First-principles data

* epitaxial two-monolayer W film constrained to the in-plane lattice of its Ru(0001) substrate: r2SCAN+rVV10 (remark: the added element's arrangement is assumed) vacuum work function 5.6 eV
* hexagonal Co (40-41) surface (space group P6_3/mmc), vicinal, unreconstructed, terrace plane: (10-10), terrace termination: short d12, edge termination: 2nd lowest PBEsol energy, min. CN: 6 (Co): RPBE on rescaled PBEsol geometries (remark: not checked against measurements) vacuum work function 4.3 eV [experimental value: Co (hcp, P63/mmc): work function = 5 eV]
* cubic CuZn (111) surface (space group Pm-3m), 16.9 Å slab model cleaved between layers separated by 0.84 Å to expose zinc and copper on opposite faces, atomic positions optimized in the 1×1 cell: r2SCAN (remark: may depend on the slab's thickness) vacuum work function (on the side cut with Zn outermost) 4.1 eV, vacuum work function (on the side cut with Cu outermost) 4.2 eV
* TiSi2 (space group P6222), (01-12) surface, C40 structure, 15.3 Å slab, relaxed in the 1×1 cell, cut between atomic planes 0.44 Å apart, with 1 Si per cell outermost on one side and 2 Si per cell on the other: r2SCAN (remark: r2SCAN probably overstates the clean faces' magnetism) vacuum work function (on the side cut with 1 Si per cell outermost) 4.3 eV, vacuum work function (on the side cut with 2 Si per cell outermost) 4.6 eV